[HSE06] PbSnLa6O4 (space group Cmmm) (remark: doubtful: the cell and its end members may not have kept one structure): ΔE_mix vs. I4/mmm La3SnO2 and I4/mmm La3PbO2 = 0.039 meV atom⁻¹